Simulation summary

formula & space group & system & observed & functional & remark & result \\
\hline
vanadium trichloride (VCl$_3$) & - & 2D sheet, biaxial in-plane strain ε = +2.4% & - & GGA-PBE & - & calculated E$_{gap}$ 0.00 eV \\
hieratite (potassium silicofluoride) & - & - & - & GGA-PBEsol & doubtful & orientationally averaged effective hole mass (harmonic average) 5.511 m0 \\
Mo$_4$AlC$_3$ & P6$_3$/mmc & -1.5% [11$\bar{2}$0] uniaxial strain & - & r²SCAN & - & calculated E$_{gap}$ 0.00 eV \\
LiLaSnP$_2$ & Pmmm & - & - & PET-OMAD-S (machine-learned potential) & - & E$_f$ -0.74 eV/atom \\
Y2CdSe4 & Fd-3m & at 1.5 GPa & - & LDA & - & volume per atom 26.4 A^3/atom \\
In$_2$GaSb$_3$ & Imm2 & - & - & PET-OMat-S (machine-learned potential) & - & volume per atom 34.3 A^3/atom \\
WMoO$_6$ & - & 2D sheet & - & LDA & - & out-of-plane distance between the outermost atoms 6.279 Å \\
Sn$_2$SSe & R$\bar{3}$m & under 0.5 GPa pressure & - & GGA-PBEsol & without LO-TO splitting & ω$_{max}$(Γ) 184 cm^-1 \\
TaMo3N4 & R-3m & at 12 GPa & - & GGA-PBE & - & change in cell volume -3.397 % \\
enargite-type copper(I) tetrathiophosphate & - & under +2.25% shear between [100] and [001] & - & GGA-PBEsol & - & frequency of the lowest Γ-point optical mode (negative values denote imaginary frequencies) 65.72 cm^-1 \\
Al2O2Se & I4/mmm & - & - & LDA & - & DOS near E$_F$ (about ±0.2 eV) 0.133 states/eV per atom \\
MnFe$_4$Co$_3$ & Cmm2 & under biaxial strain of +1.5% in the (001) plane & - & WC & - & DOS near E$_F$ (about ±0.2 eV) 1.043 states/eV per atom; spin polarization around the Fermi energy -11.46 %; maximum site-projected spin moment 2.638 μB \\
Ge$_5$SiN$_8$ & R$\bar{3}$m & - & - & GGA-PBE & - & volume per atom 9.9 A^3/atom \\
NiCu$_5$ & C2/m & under biaxial strain of +1% in the (001) plane & - & r²SCAN & - & distance from Ni to its farthest first-shell neighbor 2.541 Å; strain component in the direction normal to (001) -0.684 % \\
tantalum(V) oxide (Ta$_2$O$_5$) & Cm & under +1.5% shear between [001] and [010] & unstrained Ta2O5 (phase not stated): band gap = 4.2 eV (300 K) & HSE06@PBE & - & calculated E$_{gap}$ 5.05 eV \\
Pt$_3$NiSi$_4$ & Pmc2$_1$ & under biaxial strain of -1.5% in the (001) plane & - & GGA-PBE & - & distance from Ni to its farthest first-shell neighbor 2.882 Å; strain component in the direction normal to (001) 1.441 % \\